First-principles data

ωB97M-V/SMD//B3LYP-D4 gives the second intermediate in the aqueous cleavage of the Si-Sb bond of SiF3-SbH2 (a cluster model of antimony-doped silicon) by F⁻ (3 further explicit waters, etchant at 1 mol/L, associative path; at this point: adduct) a Si-Sb Wiberg bond order (bond to the leaving group) of 0.76, a charge of the central Si in Knizia's intrinsic atomic orbital scheme of 1.72 e, a charge of the departing Sb atom in the intrinsic atomic orbital basis of -0.08 e and a new-bond Si–O Wiberg index of 0.36.